Computed values

When a subsurface B interstitial in TiSi(210) (Si/Ti termination) (axes b < c < a, 1.0 B atoms/nm², most stable site 2.15 to 4.3 Å deep) is calculated with r2SCAN+rVV10 on rescaled rev-vdW-DF2 geometries (remark: the same calculation in rev-vdW-DF2 missed its lab check on pure metals), the E_abs(B) vs. BH₃(g) − 3/2 H₂(g) (exothermic if < 0) is 0.06 eV and the E − E(B on surface) is -0.55 eV.
We ran r²SCAN on hexagonal Si (silicon) (P6₃/mmc, hexagonal) (hexagonal-diamond structure, in shear on (0001) along [1-100], other stresses relaxed) and found that its G (small strain) is 54 GPa.
When the ligand transfer Cl* + HCOOH → HCOO* + HCl, which hands HCOO to a top Ga atom (originally bonded to 3 N and 2 Cl) on Cl-covered GaN(0001) having three Cl atoms for each four uppermost Ga (1.05 nm² surface cell) is calculated with rev-vdW-DF2//r2SCAN+rVV10 (remark: not checked against measurements; other bonds change too; the polar slab has an unscreened field), the E(adsorbed products) − E(separated reactants) is 0.64 eV.
We ran r2SCAN+rVV10 with HSE06 band edges on Nb_{Zn} in cubic ZnTe (zinc telluride) (F4̄3m, cubic) (at the chemical-potential limit giving the lowest formation energy, Δμ(Nb) = -0.22 eV, Δμ(Zn) = -0.25 eV (elemental references)) (remark: an unsure finite-size correction; not checked against measurements) and found that its formation energy in the +3 charge state with the Fermi level at the valence band maximum is 1.38 eV.
We ran PBE0-D3(BJ) on r2SCAN+rVV10 geometries on the reaction B-N + HBr → B-Br + H-N of one molecule with one B-N bond in SiBCN (amorphous, 8 at% H, model formula Si₂₈B₂₄N₅₄C₈H₁₀) (attack at B 3-fold coordinated by N, leaving N 3-fold coordinated by B at 96° and 118° to the reacting bond, one 1.47 Å bond chosen for low product energy) (remark: not checked against measurements; the glass is a bond-switching model; this glass's gap and easiest reactions may be those of defects) and found that its energy of the pre-reaction complex relative to the gas-phase molecule and the bare glass is -0.44 eV.
When the reaction Co(acac)3(g) + 4 SiH3Cl(g) → CoSi2(s) + 3 CH3CCH(g) + 2 SiCl2(g) + 6 CO(g) + 21/2 H2(g) (acac: acetylacetonate) is calculated with ωB97M-V with measured sublimation enthalpies and rev-vdW-DF2's formation energy of the solid (remark: this method missed its lab check), the heat of reaction at 298 K (ΔH) is 12.19 eV.
We ran HSE06-D3//r2SCAN+rVV10 on Hf(NMe2)4 adsorbed on β-Si3N4(0001) with 6.0 Si-H and 6.0 NH per nm² (molecularly adsorbed at 0.67 per nm²) (remark: not checked against measurements) and found that its energy of adsorption, negative when adsorption is favorable is -0.99 eV.
We ran PBE0-D3(BJ)//ωB97X-D3(BJ) on an intermediate of the gas-phase ligand exchange Mo((CH3)3CN)2(N(CH3)2)2 + AlH3 → MoH((CH3)3CN)2(N(CH3)2) + AlH2(N(CH3)2) (singlet state, old and new bonds both present) (remark: not checked against measurements) and found that its enthalpy relative to the separated reactants at 298 K is -148.6 kJ/mol.
We ran ωB97M-V//r2SCAN+rVV10 on the reaction Al(NMe3)2* + 3 F* → Al vacancy + AlF3(NMe3)2(g) at a top Al atom (originally bonded to 3 F and 3 O) on fluorine-passivated α-Al₂O₃(0001) with 10.2 fluorine atoms per nm² (reconstructed surface, 1.37 nm² cell) (remark: not checked against measurements; a state may be metastable; the surface has many rebuilt forms, and lower ones may exist) and found that its energy to desorb the etch product is 3.79 eV.
We ran r2SCAN+SOC + Boltzmann transport on orthorhombic CaAu₂ (Imma, orthorhombic) (remark: the same calculation in r2SCAN missed its lab check) and found that its phonon-limited electrical resistivity along a at 373 K is 12.9 μΩ-cm, its b-axis phonon-limited resistivity at 373 K is 23.9 μΩ-cm, its ρc(373 K), phonon-limited is 16.4 μΩ-cm and its average electrical resistivity over crystal directions at 373 K, phonon scattering only is 16.6 μΩ-cm.
We ran r²SCAN on a freestanding 1.22 nm (101) film of tetragonal Al₃Zr (zirconium trialuminide) (I4/mmm, tetragonal) (D0₂₃ structure, symmetric Al-terminated slab of 25 layers, cut 0.49 Å above the next Al atomic plane, T = 300 K, transport direction [010], resolved by projection within atomic spheres) and found that its G_layer/G_total (ballistic, layer 13 from the top, Al) is 0.9 %.
We ran B2GP-PLYP-D3(BJ)//ωB97X-D3(BJ) on the gas-phase ion-pair formation e⁻ + Mn(OH)(hfac) → Mn(hfac)⁺ + OH⁻ + e⁻ (hfac: hexafluoroacetylacetonato) (remark: not checked against measurements) and found that its thermochemical onset at 0 K is 9.65 eV.
When HF_ads → F_ads + H_ads on the (100) surface of iridium is calculated with rev-vdW-DF2 (remark: this method missed its lab check), the intrinsic activation energy of the surface step, from the adsorbed reactant is 0.44 eV and the transition-state energy relative to the gas-phase reactant is 0.25 eV.
We ran r²SCAN on the Fe_{Ga}–Hᵢ complex in beta-gallium oxide (Ga site surrounded by 6 O atoms averaging 2.00 Å away, m_tot(q = +2) = 4 μB, m_tot(q = +1) = 5 μB) (remark: the pair isn't bound at some charges; such barriers missed their lab check, and real ones can be far lower) and found that its classical electron capture barrier at charge +2 from the configuration coordinate diagram is 0.60 eV.
We ran HSE06 on r2SCAN geometries on a Ga atom (with a share of the trapped electrons; neighbours O at 1.87, 1.91 and 1.93 Å; nearest metal Zn at 2.51 Å; 1.66 Å from the defect) at an O vacancy (charge 0; the missing O was bonded to 1 Ga and 3 Zn; nearest metals Zn at 1.4 Å, Ga at 1.7 Å, Zn at 1.9 Å, Zn at 2.4 Å and Zn at 3.4 Å) in Ga-Zn-O in the amorphous phase (Ga:Zn at. ratio 1:2) (remark: such values missed their lab check; a learned potential made the glass) and found that its ⁷¹Ga C_Q is -16.3 MHz and its asymmetry parameter of the nuclear quadrupole interaction is 0.51.
We ran r²SCAN on an O atom (bonded to 3 Ga; 3.19 Å from the defect) at interstitial H (charge +1; as a hydroxyl; nearest metals Ga at 2.4 Å, Ga at 2.4 Å, Ga at 2.4 Å, Ga at 2.5 Å and Ga at 2.9 Å) in Ga-Zn-O in the amorphous phase (Ga:Zn at. ratio 5:1) (remark: not checked against measurements; a learned potential made the glass; without the cell's charged background, about 0.2 eV higher per unit of positive charge; with the core hole its sign may differ) and found that its O 1s BE shift (initial state only) vs. mean O BE of the defect-free film is 0.55 eV and its change in the atom's initial-state O 1s binding energy on introducing the defect is 0.49 eV.
We ran binary-encounter-Bethe (BEB) theory on Hartree-Fock orbitals with an ωB97M-V threshold on gaseous P(SMe)3 (name: tris(methanethiolato)phosphine) (remark: not checked against measurements) and found that its electron ionization (EI) cross-section peak energy is 65 eV.
When gaseous InCl2(StBu) (name: (tert-butanethiolato)dichloroindium) is calculated with G0W0@ωB97X-D3(BJ)//ωB97X-D3(BJ) (remark: not checked against measurements), the vertical ionization energy from occupied level 8 (counted from the HOMO, degenerate levels as one) is 12.8 eV, the vertical ionization energy from occupied level 9 (counted from the HOMO, degenerate levels as one) is 13.7 eV, the vertical ionization energy from occupied level 10 (counted from the HOMO, degenerate levels as one) is 14.3 eV, the vertical ionization energy from occupied level 11 (counted from the HOMO, degenerate levels as one) is 14.6 eV, the vertical ionization energy from occupied level 12 (counted from the HOMO, degenerate levels as one) is 15.9 eV and the vertical ionization energy from occupied level 13 (counted from the HOMO, degenerate levels as one) is 18.3 eV.
We ran r2SCAN ΔSCF on r2SCAN+rVV10 geometries on a surface O atom (bonded to 2 Zr, and to Zn of the adsorbate; level with the adsorbate-free surface's top heavy atom) beside intact adsorbed ZnEt2 on bare monoclinic ZrO2(-111) (coverage 0.75 per nm²) (remark: its lab check passed, but had no case like this) and found that its EB(O 1s) (adsorbate-free surface E_vac = 0, calibrated to one experimental line) is 534.43 eV, its O 1s core-level shift with respect to the substrate line is -0.72 eV, its initial-state term of ΔEB(O 1s) relative to the substrate line is -0.77 eV and its final-state component of the O 1s CLS (referenced to the substrate line) is 0.05 eV.
When hexagonal Co (cobalt) (P6₃/mmc, hexagonal) (strained along the (112̄0) plane normal, no lateral cell relaxation) is calculated with RPBE (remark: past the first instability in PBEsol), the true tensile stress at 12% strain is 19.1 GPa, the true tensile stress at 12.8% strain is 19.2 GPa, the true tensile stress at 13.5% strain is 19.6 GPa, the true tensile stress at 14.2% strain is 19.9 GPa, the true tensile stress at 15% strain is 20.2 GPa and the true tensile stress at 18% strain is 21.6 GPa.
We ran r2SCAN+rVV10 on the La₂O₃ (0001) facet (hexagonal phase, hydroxylated with OH, rearranged) after an areal HCl uptake of 5.0 nm⁻² (1.20 nm² surface cell) (remark: a rebuilt layer, which a real surface needn't reach) and found that its mean net Bader charge before modification, lifted surface O atoms bonded to 1 added H atoms is -1.36 e, its mean Bader charge after the modification, lifted surface O bonded to 1 H of the added atoms is -1.31 e, its average length on the unmodified surface of the back bonds to La that stay intact, for surface O later lifted and bonded to 1 added H is 2.378 Å and its mean interatomic distance r(O–La) in the modified structure for intact back bonds of outward-displaced surface O coordinated by 1 added H is 2.608 Å.
When the transition state of the gas-phase ligand exchange BBr3 + Al(CH3)2Cl → BBr2Cl + Al(CH3)2Br (singlet path, step 2 of 2) is calculated with ωB97X-D3(BJ), the length of the B–Br bond that is cleaved in the reaction is 2.78 Å, the Mayer bond order for the boron–bromine bond that undergoes cleavage in the reaction is 0.24, the length of the Al–Cl bond that is cleaved in the reaction is 2.53 Å, the Mayer bond order for the aluminum–chlorine bond that undergoes cleavage in the reaction is 0.34, the B-Cl bond distance (bond that forms during the reaction) is 1.81 Å and the B-Cl MBO (bond formed on reaction) is 1.07.
When a C atom (in C5H7O; bonded to 2 C and O, and to 2 Ti of the surface) of reacted acetylacetone (enol) (split into C5H7O (on Ti), O (on Ti) and H (on Ti)) on pristine Ti(0001) (θ = 0.84 nm⁻²) is calculated with r2SCAN ΔSCF on r2SCAN+rVV10 geometries (remark: its lab check passed, but had no case like this; other products may be lower), the C 1s binding energy (referenced to the Fermi level, calibrated to one measured line) is 285.49 eV.
When interstitial O near the interface of amorphous ZrO2 on amorphous Al2O3 (4.3 Å into the amorphous ZrO2 from interface 1, bonded to 1 O + 2 Zr at charge +2, bonded to 3 Zr at charge -2) is calculated with HSE06 (remark: one site in one model; its depth differs with its charge; this method missed its lab check; includes rebonding), the mass-weighted displacement ΔQ between charge states 0 and -2 is 18.2 amu^½ Å.